With r²SCAN+rVV10//rev-vdW-DF2, we obtain for the reaction Ta(N(CH3)2)* → Ta(CH3NCH2)* + H* on N-terminated ε-TaN(10-11) (remark: this method puts whole depositions too far uphill) a reaction energy (each species adsorbed separately) of -1.16 eV.

Calculations on the gas-phase dissociation AsH2(SiMe3) → AsH2 + SiMe3 with PBE0-D3(BJ)//ωB97X-D3(BJ) (remark: not checked against measurements) yield a bond dissociation energy at 0 K of 2.91 eV.

Calculations on the gas-phase dissociative ionization e⁻ + Sr(C5Me5)2 → Sr(C5Me5) + C5Me5⁺ + 2 e⁻ with B2GP-PLYP-D3(BJ)//ωB97X-D3(BJ) (remark: not checked against measurements) yield a thermochemical threshold energy at 0 K of 10.26 eV.

Calculations on the etch step (*O)TiF3 + HF(g) + H2O(g) → *OH + H2O(g) + TiF4(g) (HF breaking the last Ti-O back bond, with H2O as the proton's relay; once the site has reacted with 2 HF; Ti in place of the reacting Si atom; the site also has a dative bond to *OH) on (101)-oriented α-cristobalite SiO2 with 4.9 single surface silanol groups per square nanometer (1.63 nm² slab model) with HSE06-D3(BJ)//r²SCAN+rVV10 (remark: not checked against measurements) yield a co-adsorption energy of both molecules before reaction (negative if bound) of -1.18 eV, a reaction energy (from the separated reactants to the separated products) of 0.36 eV, a reaction energy (from the separated reactants to the separated products, at the best site found) of 0.28 eV, a reaction energy (from the separated reactants to the adsorbed products, before desorption) of -1.43 eV and a desorption energy of both gaseous products of 1.79 eV.